Calculated properties

According to optB88-vdW, neutral interstitial O in tetragonal IrO2 (iridium oxide) [#136] (O-rich environment, 24 atoms per supercell) has a formation enthalpy of 2.94 eV.
According to DFT (PBEsol), an O-on-N substitution (next to 2 Ge and 1 Si) in rhombohedral Ge3Si3N8 [#146] (1 of 16 replaced) has a total magnetic moment per cell of 0.926 Bohr magnetons and a largest on-site spin moment of 0.104 Bohr magnetons.
At the DFT (PBEsol) level, a Pb-on-Sb substitution in α-Cs3Sb2Cl9 [#150] (1 of 4 replaced) shows a unit cell dimension a of 7.529 angstrom, a unit-cell edge length c of 9.224 angstrom, an average nearest-neighbor distance at the 6-coordinate dopant site of 2.751 angstrom and a volume change per atom of 0.153 %.
According to DFT (PBE), a P-on-Si substitution in zinc blende SiC (1 of 16 replaced) has a unit cell dimension a of 4.367 angstrom, an average nearest-neighbor distance at the 4-coordinate dopant site of 1.829 angstrom and a volume change per atom of -0.831 %.